SCAN+rVV10 gives In substituting for Fe in D019 Fe3Sn [P63/mmc] (1 in 18) (remark: doubtful: it includes the strain energy of another functional's geometry) a substitution energy of 1.22 eV.
HSE12 predicts that the (001) surface plane of NbPtSi [Pnma, No. 62] (7.4 Å thick layer) has a calculated band-gap energy of 0.00 eV.
r²SCAN+D4 predicts that I_Cl (site 2 of 2) in InClBr₂ [P1, No. 1] (substituted fraction x = 1/8) (remark: doubtful: it includes the strain energy of another functional's geometry) has a substitution energy of 0.80 eV.
DFT (PBEsol) predicts that LaIrGe₂Si [I4mm, No. 107] has a density of electronic states g(E) within roughly 0.2 eV on either side of the Fermi level of 0.327 states/eV per atom, a Hill shear modulus of 60.22 GPa, an aggregate Young's modulus Y (VRH) of 154.7 GPa, an elastic stiffness c11 of 210.1 GPa, an elastic stiffness c12 of 62.58 GPa and an elastic stiffness c13 of 85.14 GPa.
PET-OMAD-S (machine-learned potential) predicts that the (11-20) surface of SrPt2Si [P6222] (10.3 Å film) has a surface energy per unit area of 1.43 J/m^2.
DFT-LDA predicts that the (010) surface plane of Pb₃SnS₄ [P2₁/m, No. 11] (8.3 Å thick layer) has an ionization potential of 4.88 eV.
BEEF-vdW gives the (100) surface of Pd8Al2Sb [C2/m] (13.2 Å film) an electron work function of 4.69 eV.
DFT (PBEsol) gives Co substituting for Ni (site 4 of 6) in Mn4FeNi15 [P4/mmm] (3.33% Co) (remark: doubtful: differences from other cells or methods may come from unequal k-meshes, smearings or other settings) a net spin magnetic moment per cell of 46.22 Bohr magnetons.
r2SCAN meta-GGA gives NbWB [Cmcm, No. 63] a density of electronic states g(E) within roughly 0.2 eV on either side of the Fermi level of 0.303 states/eV per atom.
DFT-LDA predicts that CoNiCu [P4/nmm, No. 129] has a density of electronic states g(E) within roughly 0.2 eV on either side of the Fermi level of 0.914 states/eV per atom, a spin polarization P close to the Fermi level of -60.01 % and a highest spin moment of any atom of 1.547 Bohr magnetons.
HSE06 hybrid DFT predicts that V_Ir[0] (next to 10 Ir and 2 Zr) in ZrIr₇ [Fm-3m, No. 225] (periodic cell with 32 atoms) has a density of electronic states g(E) within roughly 0.4 eV on either side of the Fermi level of 0.548 states/eV per atom.
MACE-MPA-0 (machine-learned potential) gives the (11-20) surface plane of Mg₂LaZn₂Sn₂ [R-3m, No. 166] (7.0 Å thick layer) a surface energy per unit area of 0.55 J/m^2.
DFT (PBEsol) gives SrCaRuCuO6 [R3] (remark: doubtful: the cell and its end members may not have kept one structure) an excess enthalpy over a mechanical mixture of R3 Ca₂RuCuO₆ and R3 Sr₂RuCuO₆ of 8.554 meV/atom.
DD-r²SCANH predicts that Liᵢ[0] in Sn₃Br₂I₄ [P-3m1, No. 164] (periodic cell with 36 atoms) has a calculated electronic gap between occupied and empty levels of 0.000 eV.
HSEsol predicts that the (11-20) surface plane of Cd₃Hg₂Se₅ [R3m, No. 160] (4.3 Å thick layer) has an ionization potential of 6.11 eV.
vdW-DF3-opt2 gives the (100) surface plane of SrTiN₂ [P4/nmm, No. 129] (9.6 Å thick layer) an E_vac − E_CBM of 2.34 eV.
PET-MAD-S 1.6 (machine-learned potential) gives Cu_Au (site 1 of 2) in AuAg₂ [P-62m, No. 189] (substituted fraction x = 1/9) a substitution energy of 0.37 eV.
DFT (PBEsol) predicts that V_Ni[0] (next to 8 Ni and 2 Si) in YNi₁₁Si [C2/m, No. 12] (26-atom supercell, referenced to the pure elements) has a ΔE_f of 1.37 eV.
r2SCAN meta-GGA predicts that the (10-11) surface of Ta6V7 [R-3m] (8.5 Å film) has a density of electronic states g(E) within roughly 0.2 eV on either side of the Fermi level of 1.145 states/eV per atom.
RS-DDH predicts that Zn₄SSe₃ [P-4m2, No. 115] has a calculated largest gap near E_F of 2.662 eV and a calculated electronic gap between occupied and empty levels of 2.662 eV.
r2SCAN meta-GGA predicts that the (10-10) surface plane of Zr₂Ni₄GaSb [P-3m1, No. 164] (10.7 Å thick layer) has an electron work function of 3.60 eV.
r2SCAN meta-GGA predicts that Y3Pt2Ni [P21/m] has a density of electronic states g(E) within roughly 0.4 eV on either side of the Fermi level of 0.619 states/eV per atom.
HSE06 hybrid DFT gives Ti_Lu in La₂LuScO₆ [P-6m2, No. 187] (substituted fraction x = 1/4) a calculated largest gap near E_F of 3.267 eV, a calculated electronic gap between occupied and empty levels of 1.298 eV, a net spin magnetic moment per cell of 1 Bohr magnetons and a highest spin moment of any atom of 0.065 Bohr magnetons.
HSE06+D3(BJ) predicts that BiIn₃Sb₂Te₉ [P1, No. 1] has a calculated largest gap near E_F of 0.382 eV and a calculated electronic gap between occupied and empty levels of 0.382 eV.